Computed values

Compound  Symmetry  System  Theory  Remark  Result  lab value
triclinic Cs2Sb2TeSe3  P1  -  r²SCAN  -  formation energy per atom -0.78 eV per atom  -
orthorhombic cesium silver zinc selenide (CsAgZnSe2)  Cmme  lattice fixed to that of CsAuZnSe2  HSE06  -  theoretical E_gap 2.70 eV  -
tetragonal calcium zirconium oxide (Ca4Zr3O10)  I4/mmm  pressurized to 4 GPa  r²SCAN  -  hole effective mass (harmonic mean over directions) 1.390 m_e  -
tetragonal intermetallic CoPt2Zn  P4mm  -  r²SCAN  -  DOS near E_F (about ±0.2 eV) 0.404 states/eV per atom; Fermi velocity averaged over the Fermi surface 6.490 10⁵ m/s; near-E_F spin polarization -14.34 %; maximum spin magnetic moment on a single atom 1.966 Bohr magnetons  -
hexagonal lutetium triiodide (LuI3)  P63/m  sheared by +1.8% between the [0001] and [11-20] axes  v2-sregTM  -  theoretical lowest direct bandgap 2.512 eV  unstrained LuI3 (R-3): band gap 4.2 eV
trigonal vanadium tin oxide (V2SnO6)  P-31m  FM spin arrangement  r²SCAN  -  formation energy per atom -2.32 eV per atom  -
corundum-type In2O3  R-3c  +6.75% shear strain between [1-100] and [11-20]  PBEsol  doubtful  hole effective mass (harmonic mean over directions) 1.395 m_e  -
orthorhombic intermetallic CrPt  Pmma  (001) plane strained biaxially by -3%, remaining dimensions unchanged  BEEF-vdW  -  DOS near E_F (about ±0.4 eV) 0.934 states/eV per atom; maximum spin magnetic moment on a single atom 1.956 Bohr magnetons  unstrained CrPt (P4/mmm): ordered moment 2.2 μB (for Cr, neutron diffraction)
monoclinic indium orthotantalate  -  -2% equibiaxial strain in (010)  DD-RSH-CAM  -  theoretical E_gap 6.41 eV  -
monoclinic magnesium tin cadmium selenide (Mg2SnCdSe4)  C2/m  -  PET-OMat-S+D3(BJ) (machine-learned potential)  -  formation energy per atom -0.86 eV per atom  -
chalcopyrite AgAlSe2  I-42d  +1.6% uniaxial strain along [110], other dimensions held  PET-OMat-S (machine-learned potential)  -  strain energy per atom 1.610 meV/atom; tension-positive uniaxial stress 1.283 GPa  -
orthorhombic SiBr3At  Pmn21  -  PET-MAD-S 1.6+D3(BJ) (machine-learned potential)  -  formation energy per atom -0.92 eV per atom  -